DFT results

RuVBaO6 (P312), (11-20) surface, 10.2 Å film
functional: HSE06
remark: not the ground state
largest spin moment on one atom: 1.224 μB

PtRu5 (P-62m), point defect Au_Ru (next to 3 Pt and 9 Ru), 1 in 30
functional: r2SCAN
density of states within about 0.4 eV of the Fermi level: 0.948 states/eV per atom

GaV2C (R-3m)
functional: MS0
density of states within about 0.2 eV of the Fermi level: 0.635 states/eV per atom
mean Fermi velocity: 3.147 10⁵ m/s

Pt5Ba2Si (I4mm), point defect Sn_Si, 1 in 4
functional: PBEsol
density of states within about 0.4 eV of the Fermi level: 0.377 states/eV per atom